crystal & symmetry & system & method & remark & result & experiment \\
\hline
AgCuAl2Te4 & I-42m & - & DFT-PBEsol & doubtful & relative permittivity ε_r (electronic contribution, averaged over directions) 9.939; n_avg (long-wavelength limit, mean over directions) 3.153 & - \\
Mg3MnFe2Pt6 & Cmmm, orthorhombic & - & MACE-MPA-0 (machine-learned potential) & not the ground state & cell volume per atom 15 Å3/atom & - \\
titanium trialuminide & Pm-3m, cubic & in the TiRu3 lattice & HISS+SOC & - & computed bandgap energy 0.0 eV & unstrained TiAl3 (phase not stated): band gap = 0 eV (metallic, no gap) \\
EuMn2As2 & P-3m1, trigonal & - & DFT-PBEsol & not the ground state & lowest zone-centre optic mode frequency (negative when imaginary) 111.8 cm⁻¹ & - \\
Ba2O8IBr3 & C2, monoclinic & - & DFT-PBEsol & - & cell volume per atom 19 Å3/atom & - \\
LuScS2BrCl & Pmm2, orthorhombic & - & rVV10 & - & computed smallest direct gap 2.115 eV & - \\
double perovskite Sr2AlTaO6 & Fm-3m & +3% biaxial strain in the (110) plane & optB88-vdW & - & computed bandgap energy 3.4 eV & - \\
InGe2Sb & I-42d, tetragonal & - & DFT-r2SCAN & - & cell volume per atom 29 Å3/atom & - \\